First-principles data

Tc4N (C2/m), (10-1)-oriented surface by r²SCAN -> γ_surf 2.37 J m-2